Simulation summary

Calculations on monoclinic P3NO9 (space group Cc) with HSE06 yield a formation energy of -1.6 eV per atom.
With r2SCAN, we obtain for MgGeSb2 (space group I-42d) a formation energy of -0.1 eV per atom.
Calculations on Nb6CrGa3N2 (space group R32) with r2SCAN yield a formation energy of -0.7 eV per atom.
Calculations on orthorhombic CoNi2Zn2P2S2 (space group Pmm2) with r2SCAN+rVV10 yield a formation energy of -0.5 eV per atom.
Calculations on NaBiSn2Te4 (space group P4/mmm) with r2SCAN+rVV10 yield a formation energy of -0.4 eV per atom.
With r2SCAN, we obtain for monoclinic Ta3O4N (space group C2/m) a formation energy of -2.3 eV per atom.
Calculations on monoclinic Ni3IrO5 (space group C2/c) with r2SCAN+U yield a formation energy of -1.0 eV per atom.
With r2SCAN, we obtain for rhombohedral NaScGaZr2N5 (space group R3m) a formation energy of -1.5 eV per atom.